Within DFT (r2SCAN), the W vacancy neighboring an O substitutional on Se in 2H-WSe2 (2H polytype, at the measured lattice, charge 0, Cs symmetry, local vibrational mode: the 2nd highest of 4, an asymmetric W-O-W stretch) (remark: the ground state's spin is unsure) is found to have a harm. freq. of 452 1/cm and a harmonic vibrational frequency with ¹⁸O substituted for ¹⁶O at the defect O atom of 428 1/cm.
The band of the bend of OH bonded to Si (mixed with the Si-O stretch of OH bonded to Si; motion of the slab's own bonds; the higher in wavenumber of 2 such; one mode per cell) at the reacting site before the step O-H* + O-Hf(NEtMe)3* → (O)2Hf(NEtMe)2* + HNEtMe (earlier: Hf(NEtMe)4 binds at O-H and loses NEtMe as HNEtMe) on amorphous SiO2 slab bearing 4.1 OH per square nanometer of surface (cell area 1.5 nm²) was studied in rev-vdW-DF2 (remark: such values missed their lab check in r2SCAN+rVV10; one small patch, and a learned potential made the glass), where its harm. freq. equals 1035 1/cm.
The N interstitial neighboring the N interstitial in monoclinic HfO2 (space group P21/c) (charge 0, C1 symmetry, local vibrational mode: the only one, mainly a stretch of N-N) was studied in DFT (r2SCAN) (remark: its lab check passed, but had no case like this), where its harm. freq. equals 2112 1/cm and its ω_harm (¹⁴N → ¹⁵N at both defect N sites) equals 2041 1/cm.
Within rev-vdW-DF2, the band of the wag of SiH2 bonded to two Si (one mode per cell) at the reacting site before the step H* + H* → H2(g) (with one atom from each of two neighbouring top atoms that aren't dimerised (SiH-H and GeH-H); each site atom also has an outer H) on H-covered Si(001)-2×1 (2.4 nm² cell) is found to have a harm. freq. of 629 1/cm.
Within DFT (r2SCAN), B on Si's site next to interstitial C in 4H-SiC (space group P63mc) (4H polytype, charge 0, Cs symmetry, local vibrational mode: the 3rd highest of 5) is found to have a harm. freq. of 1038 1/cm and a harmonic vibrational wavenumber after ¹²C → ¹³C isotopic substitution of the defect's C of 1017 1/cm.
Within ωB97X-D3(BJ), gaseous YO(OH)⁻ (doublet, anion of: hydroxooxoyttrium) is found to have a harmonic vibrational frequency of mode 1 of 6 (ascending order) of 152 1/cm, a harmonic vibrational frequency of mode 2 of 6 (ascending order) of 374 1/cm, a harmonic vibrational frequency of mode 3 of 6 (ascending order) of 397 1/cm, a harmonic vibrational frequency of mode 4 of 6 (ascending order) of 508 1/cm, a harmonic vibrational frequency of mode 5 of 6 (ascending order) of 784 1/cm and a harmonic vibrational frequency of mode 6 of 6 (ascending order) of 3955 1/cm.
gaseous Al(NH2)⁺ (doublet, cation of: amidoaluminium) was studied in ωB97X-D3(BJ), where its harmonic vibrational frequency of mode 1 of 6 (ascending order) equals 351 1/cm, its harmonic vibrational frequency of mode 2 of 6 (ascending order) equals 636 1/cm, its harmonic vibrational frequency of mode 3 of 6 (ascending order) equals 901 1/cm, its harmonic vibrational frequency of mode 4 of 6 (ascending order) equals 1534 1/cm, its harmonic vibrational frequency of mode 5 of 6 (ascending order) equals 3561 1/cm and its harmonic vibrational frequency of mode 6 of 6 (ascending order) equals 3648 1/cm.
A N self-interstitial in c-BN (charge -1, D2d symmetry, local vibrational mode: the 2nd highest of 2, degenerate) was studied in RPBE at r2SCAN's lattice, where its harm. freq. equals 1503 1/cm.
The H interstitial neighboring a N substitutional on O in monoclinic InGaZnO4 (space group P2/m) (Ga and Zn ordered in rows, charge 0, Cs symmetry, local vibrational mode: the highest of 3, mainly a stretch of N-H) was studied in HSE06 at r2SCAN's lattice, where its harm. freq. equals 3561 1/cm.
Within rev-vdW-DF2, the band of the antisymmetric Si-N stretch of NH bonded to two Si (mixed with the Si-O stretch of OH bonded to Si; 2 modes per cell) on amorphous Si2N2O with 1.7 NH2, 3.4 OH and 3.4 NH per nm² (1.2 nm² cell) (remark: such values missed their lab check in r2SCAN+rVV10; one small patch, and a learned potential made the glass) is found to have an intensity-weighted mean harmonic frequency of 891 1/cm.
A F substitutional on O neighboring a C substitutional on Al in sapphire (Al2O3) (charge 0, C1 symmetry, local vibrational mode: the highest of 2) was studied in PBEsol at r2SCAN's lattice (remark: its lab check passed, but had no case like this), where its harm. freq. equals 944 1/cm.
The band of the bend of OH bonded to Zr (3 modes per cell) on hydroxylated (-111) facet of monoclinic ZrO2 holding 2.3 H2O molecules per nm² alongside 2.3 terminal and 2.3 bridging OH groups per nm² (cell area 1.3 nm²) was studied in rev-vdW-DF2 (remark: such values missed their lab check in r2SCAN+rVV10), where its intensity-weighted mean harmonic frequency equals 678 1/cm.
Cd on Ga's site next to interstitial H in wurtzite GaN (space group P63mc) (charge 0, Cs symmetry, local vibrational mode: the 2nd highest of 4, a bend or wag of H across its bond to N) was studied in RPBE at r2SCAN's lattice, where its harm. freq. equals 997 1/cm.
Within ωB97X-D3(BJ), gaseous ClCO (name: chloroformyl radical) is found to have a harmonic vibrational frequency of mode 1 of 3 (ascending order) of 390 1/cm, a harmonic vibrational frequency of mode 2 of 3 (ascending order) of 623 1/cm and a harmonic vibrational frequency of mode 3 of 3 (ascending order) of 1965 1/cm.
Within DFT (PBEsol), the band of the rock of CH3 bonded to C (mixed with the rock of CH3 bonded to N; the highest in wavenumber of 4 such; 3 modes per cell) at the reacting site after the step Ge-H* + Hf(NEtMe)4 → Ge-Hf(NEtMe)3* + HNEtMe on dimerized Ge(100) slab (2×1 reconstruction, one terminal H per dimer atom) (cell area 1.3 nm²) (remark: the product may have lower forms) is found to have an intensity-weighted mean harmonic frequency of 1050 1/cm.
The band of the N-H stretch of weakly hydrogen-bonded NH bonded to three Al (6 modes per cell) on AlN(10-10) passivated with one OH group on every outermost Al and one H atom on every outermost N (cell area 0.9 nm²) was studied in r2SCAN+rVV10, where its intensity-weighted mean harmonic frequency equals 3337 1/cm and its harmonic frequency with H replaced by D equals 2437 1/cm.